DFT results

r²SCAN gives La6PdZn2 (P-62m) a nearest neighbours (La–Pd) of 2.99 Å and a nearest neighbours (La–Zn) of 3.31 Å.